r²SCAN run on AlN (P63mc), ordered alloy with Ga on 1 of 2 Al sites, wurtzite structure, neutral AlGaN2 cell of symmetry P3m1, Ga fills whole (0001) planes, in shear on (10-10) along [-12-10], other stresses relaxed finished: distance between the Al-N neighbours that the load stretches most (at 17.5% shear strain) = 1.946 Å, distance between the Al-N neighbours that the load stretches most (at 21% shear strain) = 1.953 Å, distance between the Al-N neighbours that the load stretches most (at 24.5% shear strain) = 1.960 Å, distance between the Al-N neighbours that the load stretches most (at 28% shear strain) = 1.965 Å, distance between the Al-N neighbours that the load stretches most (at 31.5% shear strain) = 1.967 Å